[PET-OMAD-S+D3(BJ) (machine-learned potential)] CaMgSe2 [Cmcm]: V/N = 24 Å^3/atom
[MEAM (force field)] Co2Fe3 [C2/m], +2.4% (001) biaxial strain: V/N = 12 Å^3/atom
[r²SCAN+rVV10] BaPbHf2O6 [Cm]: V/N = 16 Å^3/atom
[SCAN+rVV10] Tl3In5S4 [P3m1]: V/N = 27 Å^3/atom
[optB88-vdW] ScGe2SbSe5 [Cm]: V/N = 26 Å^3/atom
[r²SCAN-L] NbNiCuAl [F-43m]: V/N = 14 Å^3/atom
[DFT-PBEsol] In6PAs5 [P3m1]: V/N = 28 Å^3/atom
[DFT-PBEsol] Ga4CO4 [I-4], +0.5% axial strain in the [110] direction: V/N = 13 Å^3/atom